γ''-FeN, (110) surface plane, 5.9-Å-thick slab; RPBE (remark: doubtful); ionisation energy 4.95 eV
Janus SnSSe, 2D slab, 1 layer thick; PBE+D3 (remark: doubtful); ionisation energy 6.03 eV
theta-Al2O3, (100) surface plane, 22.9-Å-thick slab; PBEsol; ionisation energy 6.81 eV
Al3SbAs2 (P3m1), (11-20) surface plane, 8.3-Å-thick slab; PBE; ionisation energy 5.10 eV
AlP, 2D slab; RPBE; ionisation energy 5.27 eV
SiC (P-6m2), 2D slab, 1 layer thick; r2SCAN; ionisation energy 5.17 eV [lab value: SiC (cubic, F-43m): ionisation energy = 7 eV (photoemission threshold)]
rock-salt YN, (110) surface plane, 3.4-Å-thick slab; LDA; ionisation energy 3.02 eV
CuPt-type Ga2AsSb, (11-20) surface plane, 8.3-Å-thick slab; r2SCAN; ionisation energy 4.93 eV
TaIrTe4, Nb substituting for Ta in a sheet, 25% Nb; PBEsol; ionisation energy 4.45 eV
β-HgS (F-43m), (110) surface, 10.4 Å film; PW91; ionisation energy 5.43 eV [lab value: HgS (phase not stated): ionisation energy = 5.9 eV (photoelectric threshold)]
WMoSe2Te2 (Pmn21), sheet, 1 layer; LDA (remark: doubtful); ionisation energy 4.90 eV
WMo3O12 (Cm), 2D slab, 1 layer thick; rev-vdW-DF2 (remark: doubtful); ionisation energy 8.76 eV
monoclinic NaOH (P21/m), (010) surface plane, 6.8-Å-thick slab; PBEsol; ionisation energy 4.14 eV
CdZn4SSe4 (Imm2), (100) surface plane, 4.0-Å-thick slab; RPBE; ionisation energy 5.68 eV
SiO2 (Cc), (010) surface plane, 13.2-Å-thick slab; LDA; ionisation energy 6.83 eV [lab value: SiO2 (amorphous): ionisation energy = 9.4 eV]
high-pressure cubic PdF2, (001) surface plane, 5.3-Å-thick slab; PBEsol (remark: doubtful: the cells may differ in a second way, such as a distortion that only some of them made, so their differences needn't come from the stated change); ionisation energy 6.52 eV